| compound | space group | method | result | experiment |
|---|---|---|---|---|
| Nb3O2Cl5 | Pnnm | r²SCAN | Bader partial charge averaged over Nb sites 1.83 e; Bader partial charge averaged over O sites -1.20 e; Bader partial charge averaged over Cl sites -0.62 e | - |
| MnTiO3 | R3c | r2SCAN+U | incompressibility 172 GPa | bulk modulus 158 GPa (LiNbO3 structure (MnTiO3-II), single crystal, isothermal, K' assumed 4, diamond anvil cell XRD) |
| FeTe3O7Cl | P21/c | r2SCAN+U+rVV10 shifted to the HSE06 gap | refractive index in the long-wavelength limit 2.10; electronic dielectric constant 4.39; refractive index at 589 nm 2.18; Δn (long-wavelength limit) 0.140; birefringence at a wavelength of 589 nm 0.164; V-number 17 | - |
| Nb3AtBr7 | P3m1 | r2SCAN+rVV10 | electron effective mass in the ab plane 5.3 m_e; electron m* (∥ c) 11 m_e | - |
| Fe-Pt compound FePt3 | I4/mmm | r²SCAN | R(450 nm) 66 %; R(550 nm) 65 %; R(633 nm) 67 %; R(650 nm) 67 % | - |
| NiPt3Ge2 | Ibam | r²SCAN | E_form -0.34 eV per atom | - |
| iron iridium germanide Fe2IrGe | F-43m | r²SCAN | density of states at the Fermi level with spin-orbit coupling 0.51 per eV per atom | - |
| hafnium zirconium bismuth phosphide HfZrBiP | P-6m2 | r²SCAN | average QTAIM atomic volume of Hf 14.8 Å3; average QTAIM atomic volume of Zr 15.1 Å3; average QTAIM atomic volume of Bi 32.8 Å3; average QTAIM atomic volume of P 23.9 Å3 | - |
| barium copper silicide Ba2CuSi | R3m | r2SCAN+rVV10 | incompressibility 13 GPa | - |
| Ti-Ag-Zn compound Ti3AgZn4 | Pmmm | r²SCAN | Ti 3d partial density of states at the Fermi level per eV per Ti atom 1.21; Ag 4d partial density of states at the Fermi level per eV per Ag atom 0.050; Zn 3d partial density of states at the Fermi level per eV per Zn atom 0.016 | - |
| Rb2KCdCl5 | Immm | r2SCAN+rVV10 | cell volume per atom 31.7 Å3/atom | - |
| barium neptunium titanium oxide BaNpTiO6 | P-31c | r2SCAN+U | total magnetic moment per atom 0.11 Bohr magnetons per atom | - |